DFT results

We ran rev-vdW-DF2 on the loss of one H atom from adsorbed CH3OH to the Al/Rh-terminated RhAl(110) surface, leaving CH2OH* and H* (remark: not checked against measurements) and found that its ΔE_rxn (species adsorbed separately) is 0.02 eV.
We ran r²SCAN on a N–H defect pair (N(i)–H(i)) in monoclinic hafnium dioxide (charge 0, C1 symmetry, atom: the defect's H, with 1 N and 3 Hf as neighbours) and found that its H···A distance (A = nearest acceptor faced by N–H, here O) is 1.83 Å, its R(N···O) to the nearest acceptor faced by the N–H group is 2.82 Å and its angle at H between the donor N and the nearest acceptor (O) that the N-H group faces is 164 deg.
We ran rev-vdW-DF2 on Al(CH3)3 on CH3-precovered Mo(110) (3.6 CH3/nm²) (1.12 nm² cell) (remark: this method missed its lab check on clean surfaces) and found that its E_ads (negative if bound) is -1.47 eV.
We ran ωB97M-V without VV10//ωB97X-D3(BJ) on gaseous BH(OH2) (name: aquahydridoboron) (remark: not checked against measurements; a structure keeps a stray imaginary mode) and found that its isotropic static electronic polarizability is 6.27 Å3.
When gaseous RhMe2⁺ (triplet, cation of: dimethylrhodium) is calculated with r²SCAN-D4//ωB97X-D3(BJ) (remark: the singlet is spin-contaminated, so the true gap may differ much; a ground state's spin is unsure), the singlet energy relative to the triplet (without ZPE) is 0.09 eV.
When the etch step *Al + *OH + HCl(g) → *Al-Cl + H2O(g) (HCl turning OH into H2O) on amorphous Al2O3 surface with 7.2 OH nm⁻² (1.11 nm² cell) is calculated with RPBE//r²SCAN+rVV10 (remark: not checked against measurements; one patch of a glass that a learned potential made; the surface is metastable, as it has a lower form), the reaction energy from the separated reactants to the separated products is -0.41 eV, the reaction energy from the separated reactants to the adsorbed products, before desorption is -0.27 eV and the reaction energy of the product desorption step is -0.14 eV.
We ran LAK on r²SCAN geometries on an O atom (bonded to 2 Ga and 1 Zn; 2.96 Å from the defect) at an O vacancy holding one H (charge +1; as H on metal; the missing O was bonded to 1 In, 2 Ga and 1 Zn; nearest metals Ga at 1.8 Å, Zn at 2.1 Å, In at 2.3 Å, Ga at 2.3 Å and Ga at 3.4 Å) in amorphous form of InGaZnO4 (remark: such values missed their lab check; a learned potential made the glass) and found that its ¹⁷O C_Q is 5.67 MHz.
When tetrakis(dimethylamido)hafnium adsorbed on a full inhibitor layer of trimethoxy(propyl)silane (bound by Si(nPr)(OMe)3 → SiC5H13O2* + CH3O*; 1.7 per nm²) on TiN (100), bare (1.78 nm² cell) is calculated with r²SCAN+rVV10 (remark: its electronic state is in doubt), the shortest H···H distance between the molecule and an inhibitor is 2.07 Å, the z(Hf, precursor) − z(top heavy atom, undisturbed layer) is 2.3 Å and the Q_Bader(adsorbate) is 0.01 e.
When the transition state of the gas-phase abstraction Ru(EtCp)(dmpd) + CH3 → Ru(CH3C(CH2)CHC(CH2)CH2)(EtCp) + CH4 (doublet path; dmpd: 2,4-dimethylpentadienyl) is calculated with ωB97X-D3(BJ), the bond-breaking C···H distance is 1.30 Å, the MBO of the breaking C–H bond is 0.56, the length of the developing carbon–hydrogen bond is 1.41 Å and the MBO(C···H) for the bond being formed is 0.49.
We ran LAK on r²SCAN geometries on a Zn atom (bonded to 4 O; 3.62 Å from the defect) at interstitial H (charge -1; as H on metal; nearest metals Ga at 1.6 Å, Zn at 2.1 Å, In at 2.7 Å, Zn at 3.2 Å and Ga at 3.3 Å) in amorphous 1:3:6 indium-gallium-zinc oxide (remark: such values missed their lab check; a learned potential made the glass; usually not the lowest form at this charge; includes a lasting rearrangement of the glass) and found that its QCC C_Q for Zn-67 is 33.5 MHz.
We ran B2GP-PLYP-D3(BJ)//ωB97X-D3(BJ) on the gas-phase ion-pair formation e⁻ + Sn(allyl)Me3 → Sn(allyl)Me2⁺ + CH3⁻ + e⁻ (remark: not checked against measurements) and found that its thermochemical threshold at 0 K is 9.00 eV.
When C2H6 precursor or reactant on an unpassivated β-Ga2O3(010) surface (coverage 0.73 per nm², intact) is calculated with r²SCAN+rVV10 (remark: the surface is metastable, as it has a lower form), the E_def,surf is 0.07 eV, the adsorbate deformation energy is 0.07 eV, the adsorbate-surface interaction energy E_int at the adsorbed geometry is -0.77 eV and the non-local dispersion part of the adsorption energy is -0.23 eV.
When the electron-attachment-induced fragmentation of vapor-phase WHF5 into WF5⁻ and neutral H is calculated with PBE0-D3(BJ)//ωB97X-D3(BJ) (remark: not checked against measurements), the thermochemical threshold at 0 K is -0.28 eV.
When O-deficient, Lu-doped monoclinic ZrO2 (P21/c), 6.25% of cation sites holding Lu and 1.56% of O sites empty for charge neutrality (stress-free, one quasi-random Zr30Lu2O63 cell) is calculated with GGA-PBEsol (remark: not checked against measurements), the smallest pseudocubic lattice constant is 5.144 Å, the intermediate pseudocubic lattice parameter is 5.217 Å and the largest pseudocubic lattice parameter is 5.306 Å.
We ran GGA-PBEsol on the step along [010] on the (100) surface of Al (Fm-3m) (unreconstructed, one layer high, from the vicinal (701) surface with terraces 14.1 Å wide, for the Al atom with 9 neighbours within 3.41 Å) and found that its atomic shift from the bulk-truncated position perpendicular to the vicinal plane (positive toward the vacuum) is 0.13 Å and its average change from bulk in the lengths of bonds to neighboring atoms is 0.9 %.
We ran ωB97M-V/C-PCM//B3LYP-D4 on the aqueous cleavage of the Si-F bond of Si(OSiH3)3-F (a cluster model of fluorinated SiO2) by acid hydrolysis with H3O⁺ (3 further explicit waters, etchant at 1 mol/L, associative path) (remark: this method missed its lab check; the change with temperature is unreliable; probably too high, as the hydronium must stay beside the bond) and found that its log10 of the Eyring rate constant per bond (s⁻¹) at 80 °C and 1 M etchant is -6.7 and its log10 of the Eyring rate constant per bond (s⁻¹) at 160 °C and 1 M etchant is -5.1.
We ran RPBE on rescaled rev-vdW-DF2 geometries on Pt in place of one Si atom 0.6 Å below the Ni-terminated δ-Ni2Si(100) surface (axes b < a < c) (remark: the same calculation in rev-vdW-DF2 missed its lab check on pure metals; the clean slab may be magnetic) and found that its substitutional formation energy E_form (Pt supplied by solid platinum, Si removed to solid silicon) is 1.76 eV.
When XeF2 at the H-terminated 4H-SiC(0001) surface, one H atom per topmost Si (coverage 1.02 per nm², intact) is calculated with r²SCAN+rVV10 (remark: not checked against measurements; at best metastable, as a reacted form is lower in r2SCAN+rVV10), the adsorption energy E_ads (negative = exothermic) is -0.20 eV.
When B2H6 adsorbed on clean Ge(100)-p(2×2) with buckled dimers (1.28 nm² cell) is calculated with transition-state theory on r²SCAN+rVV10, the E_a(molecular desorption, 250 °C) in the Arrhenius rate law is 0.29 eV, the log10 of the prefactor of molecular desorption in s⁻¹ at 250 °C is 14.8, the log10 k_des (k_des in s⁻¹) for desorption of the intact molecule at 150 °C is 11.3, the log10 k_des (k_des in s⁻¹) for desorption of the intact molecule at 250 °C is 12.0, the log10 k_des (k_des in s⁻¹) for desorption of the intact molecule at 350 °C is 12.4 and the log10 k_des (k_des in s⁻¹) for desorption of the intact molecule at 450 °C is 12.7.
We ran transition-state theory on r²SCAN+rVV10 on 2,2,6,6-tetramethyl-3,5-heptanedione (enol) adsorbed on amorphous Si3N4 with 4.3×10¹⁴ cm⁻² NH2 and 4.3×10¹⁴ cm⁻² NH (2.33 nm² cell) (remark: not checked against measurements; one patch of a glass that a learned potential made; the slab has a lower form) and found that its E_a(molecular desorption, 250 °C) in the Arrhenius rate law is 0.73 eV, its log10 of the prefactor of molecular desorption in s⁻¹ at 250 °C is 18.0, its log10 k_des (k_des in s⁻¹) for desorption of the intact molecule at 150 °C is 9.2, its log10 k_des (k_des in s⁻¹) for desorption of the intact molecule at 250 °C is 10.9, its log10 k_des (k_des in s⁻¹) for desorption of the intact molecule at 350 °C is 12.0 and its log10 k_des (k_des in s⁻¹) for desorption of the intact molecule at 450 °C is 12.8.
We ran optB88-vdW//rev-vdW-DF2 on adsorbed CH3C(C)C(CH)CH2 on Ru(10-15) (remark: the same calculation in rev-vdW-DF2 missed its lab check) and found that its E_form using CH4 gas and H2 gas as references is 4.71 eV.
When single Ni atom on free-standing ML 1T-TiS2 with a top-bottom S vacancy pair at the shortest possible separation (at its deepest site) is calculated with r²SCAN+rVV10 (remark: the spin state depends on the k-mesh), the Hirshfeld spin moment of Ni is 0.01 Bohr magnetons and the M_tot is 4 Bohr magnetons.
We ran PBEsol + Kubo-Greenwood on a random distribution of vanadium vacancies in vanadium disilicide (P6_222) (3.2 per 100 lattice sites, or 10% of the V sites, atoms at rest, averaged over directions) (remark: not checked against measurements; the host has few or slow carriers, so it may be off severalfold) and found that its residual resistivity ρ_0 is 195 μΩ-cm and its specific residual resistivity of the defects ρ_0/c is 61 μΩ cm per % of sites.
We ran PBE0-D3(BJ)//ωB97X-D3(BJ) on the gas-phase dissociative ionization e⁻ + C(OH)2 → C(OH)⁺ + OH + 2 e⁻ (remark: not checked against measurements) and found that its thermochemical threshold at 0 K is 12.79 eV.
We ran RPBE//r²SCAN+rVV10 on the etch step *PtCl + *Cl → PtCl2(g) (the Pt is an adatom, and takes Cl from the terrace) on Pt(111) at a terrace loading of 0.9 Cl/nm² (1.07 nm² cell) (remark: not checked against measurements; its electronic state is in doubt; the open-shell product is less sure; the saddle may be that of another motion) and found that its E_a,overall (largest rise from any state to a later one, incl. desorption) is 1.83 eV.
When the reaction BH2N(CH3)2* → BHN(CH3)2* + H* on W(110) is calculated with harmonic transition-state theory on r²SCAN+rVV10//rev-vdW-DF2 (remark: the same calculation in rev-vdW-DF2 missed its lab check on barriers), the log10 of the forward rate coefficient in s⁻¹ at 200 °C is 10.0, the log10 of the forward rate coefficient in s⁻¹ at 300 °C is 10.7, the log10 of the forward rate coefficient in s⁻¹ at 400 °C is 11.2, the log10 of the reverse rate coefficient in s⁻¹ per surface site at 300 °C, for unit coverages of the reacting species is 8.2 and the common logarithm of the reaction probability per molecule striking the surface from the gas at 300 °C is 0.0.
When interstitial O in monoclinic ZrO2 (P21/c) (charge -1, spin 1/2, about C1 symmetry, nucleus: O with 1 O at 2.04 Å and 3 Zr at 2.10 to 2.21 Å, 2.04 Å from the atom with the most spin) is calculated with HSE (remark: this charge is never the stable one), the ¹⁷O A_iso is -53.5 MHz, the oxygen-17 anisotropic hyperfine constant b, defined by A∥ = a + 2b is -64.7 MHz, the ¹⁷O quadrupole coupling constant is -4.13 MHz, the quadrupole asymmetry parameter is 0.36, the N↑ − N↓ in the atom's Voronoi cell is 0.384 electrons and the net s-electron spin within the atom's projector augmented-wave sphere is 0.009 electrons.
We ran PBEsol + non-self-consistent spin-orbit coupling on rescaled r²SCAN geometries on a free-standing 0.56 nm thick (100) film of PtSi (Pnma) (8 atomic layers, both faces Si-terminated and cut 0.96 Å above the next Pt layer, 300 K, current along [010]) (remark: not checked against measurements) and found that its ballistic Landauer conductance per unit width at μ − E_F = -0.2 eV is 4.58 G₀/nm, its ballistic Landauer conductance per unit width at μ − E_F = -0.1 eV is 4.57 G₀/nm, its ballistic Landauer conductance per unit width at μ − E_F = +0.1 eV is 4.76 G₀/nm and its ballistic Landauer conductance per unit width at μ − E_F = +0.2 eV is 4.19 G₀/nm.
When the gas-phase dissociative ionization e⁻ + InMe2Br → InMeBr + CH3⁺ + 2 e⁻ is calculated with CCSD(T)//ωB97X-D3(BJ) (remark: not checked against measurements), the thermochemical threshold at 0 K is 12.46 eV.
When the gas-phase dissociative electron attachment e⁻ + GeCl2(OMe2) → GeCl2⁻ + Me2O is calculated with PBE0-D3(BJ)//ωB97X-D3(BJ) (remark: not checked against measurements), the thermochemical threshold at 0 K is -0.83 eV.
We ran HSE on Sc on Si's site in diamond cubic Si (Fd-3m) (charge 0, spin 1/2, about Cs symmetry, nucleus: Si with 4 Si at 2.32 to 2.36 Å, 2.32 Å from the atom with the most spin) (remark: sensitive to the k-mesh) and found that its N↑ − N↓ in the atom's Voronoi cell is 0.015 electrons, its net s-electron spin within the atom's projector augmented-wave sphere is -0.001 electrons and its atomic d spin population ρ_d (PAW sphere) is 0.004 electrons.
We ran ωB97X-D3(BJ) on the reactant complex of the gas-phase abstraction Ni(EtCp)2 + H → Ni(cyclo[C(CH2CH2)CHCHCHCH])(EtCp) + H2 (doublet) and found that its S_rel (298 K, 1 bar, separated reactants as zero) is -117.7 J/(mol K), its length of the additional Ni-H bond between the two reactants is 1.43 Å, its bond order (Mayer) of the additional Ni···H bonding interaction between the reactants is 0.88, its Hirshfeld fragment charge (first reactant) is 0.03 e and its net spin population on the first reactant fragment is 1.04.